Formula; System; Functional; Remark; Mean polar displacement of Ti along a [Å]; Mean polar displacement of Ti along b [Å]; Mean polar displacement of Ti along c [Å]
TiO2 in the rutile structure with Al on 2 of the Ti sites and 1 O site left vacant in 16 formula units; lowest arrangement found, (001) film clamped to the lattice of RuO2, space group Fmm2, the ideal rutile cell's axes a ≤ b; DFT-LDA; "not checked against measurements; the rutile cell can't hold a distortion that may lower it; functionals disagree on whether it's polar; undoped rutile TiO2 comes out much too soft; includes local shifts around the defects"; 0.030; 0.030; 0.000
perovskite BaTiO3; (001) film at -1% biaxial strain, space group Cm, pseudocubic axes a ≤ b; GGA-PBEsol; "not checked against measurements; functionals give different space groups"; 0.057; 0.057; 0.153
perovskite-phase SrTiO3 with Ba occupying 1 of the Sr sites in 4 formula units; (001) film at -1% biaxial strain, space group Cmm2, pseudocubic axes a ≤ b; DFT-LDA; "not checked against measurements; for one orientation of the dopants; omits the quantum motion that keeps real SrTiO3 non-polar; includes local shifts around the defects"; 0.000; 0.000; 0.084
perovskite PbTiO3; (001) film at -2% biaxial strain, space group P4mm, pseudocubic axes a ≤ b; r2SCAN+rVV10; not checked against measurements; 0.000; 0.000; 0.314
perovskite-phase SrTiO3 with Ca occupying 4 of the Sr sites in 8 formula units; (001)-oriented film, +1% biaxial epitaxial strain, one SQS supercell, Pm symmetry, apc ≤ bpc; r2SCAN+rVV10; "not checked against measurements; the perovskite cell's tilts and polarity may come from its cation order; for one orientation of the dopants; omits the quantum motion that keeps real SrTiO3 non-polar; includes local shifts around the defects"; 0.153; 0.063; 0.000
perovskite-phase CaTiO3 with Zr occupying 6 of the Ti sites in 8 formula units; SQS, no configurational averaging, zero stress, space group: P21, pseudocubic axes: a ≤ b ≤ c; GGA-PBEsol; "not checked against measurements; includes local shifts around the defects"; 0.000; 0.000; 0.124
perovskite-phase CaTiO3 with Sn occupying 3 of the Ti sites in 8 formula units; SQS, no configurational averaging, zero stress, space group: P1, pseudocubic axes: a ≤ b ≤ c; GGA-PBEsol; "not checked against measurements; includes local shifts around the defects"; 0.047; 0.022; 0.037
(La + Sb)-doped rutile TiO2 (8-f.u. cell, Ti sites substituted with 1 La and 1 Sb); lowest-energy configuration found, relaxed to zero stress, space group C2, parent rutile axes with a ≤ b; DFT-LDA; "not checked against measurements; the rutile cell is partly reconstructed; functionals give different forms of the rutile cell; undoped rutile TiO2 comes out much too soft; includes local shifts around the defects"; 0.008; 0.008; 0.000
perovskite-phase SrTiO3 with Zr occupying 1 of the Ti sites in 4 formula units; epitaxial (111) film, misfit strain -2%, P1 symmetry, a ≤ b ≤ c in pseudocubic notation; GGA-PBEsol; "not checked against measurements; for one orientation of the dopants; omits the quantum motion that keeps real SrTiO3 non-polar; includes local shifts around the defects"; 0.026; 0.006; 0.071
rutile TiO2; (110) film clamped to the lattice of RuO2, space group Cmm2, the ideal rutile cell's axes a ≤ b; r2SCAN+rVV10; "not checked against measurements; undoped rutile TiO2 comes out much too soft"; 0.000; 0.000; 0.150
Sc/Ta-substituted SrTiO3 in the perovskite structure (1 Ti-site Sc and 1 Ti-site Ta per 8 f.u.); lowest-energy config. found, stress = 0, SG P1, pseudocubic a ≤ b ≤ c; GGA-PBEsol; "not checked against measurements; functionals give different space groups; omits the quantum motion that keeps real SrTiO3 non-polar; includes local shifts around the defects"; 0.028; 0.033; 0.097
perovskite-phase SrTiO3 with Hf occupying 1 of the Ti sites in 4 formula units; coherent epitaxial (001) film on SrVO3 substrate, space group P4, axes apc ≤ bpc; r2SCAN+rVV10; "not checked against measurements; for one orientation of the dopants; omits the quantum motion that keeps real SrTiO3 non-polar; includes local shifts around the defects"; 0.000; 0.000; 0.119